Calculated properties

Compound  Symmetry  Theory  Result
monoclinic H3 I1 Li2 O6(010) surface  P21/m  r2SCAN+rVV10  surface energy 0.49 J/m²
Ru3B2  P-62m  r2SCAN  density 9.94 g/cm³; energy above competing phases 45 meV/atom; cohesive energy 6.49 eV/atom; states at Fermi level 0.35 per eV per atom